First-principles data

| compound | space group | system | theory | result | measured |
|---|---|---|---|---|---|
| Co4NbTi | F-43m, No. 216 | ε_biax = -0.75% in the (001) plane | DFT-PBE | density of states within about 0.2 eV of the Fermi level 1.469 states/eV per atom; spin polarisation near the Fermi level -8.88 %; largest spin moment on one atom 0.367 μB; energy relative to the unstrained cell 1.643 meV/atom; mean in-plane stress, positive in tension -2.741 GPa | - |
| Cu3AgBr4 | P-43m | +2% biaxial strain in the (001) plane | hybrid DFT (HSE06) | theoretical band gap 2.02 eV | - |
| VTiO4 | I-4m2, No. 119 | shear strain of +6.75% between the [110] and [001] directions | PET-OMat-S (machine-learned potential) | energy relative to the unstrained cell 6.947 meV/atom; shear stress 2.871 GPa | - |
| CsCl-type TlI | Pm-3m | - | B3LYP | theoretical band gap 2.96 eV | TlI (Cmcm): band gap = 2.79 eV |